First-principles data

Calculations on a Rh_Sb center in rhombohedral Sb2Te3 with HSE06 yield a distance from the Rh atom to its nearest neighbour, Te (charge 0) of 2.67 Å and a displacement of the Rh atom from the lattice site (charge 0) of 0.33 Å.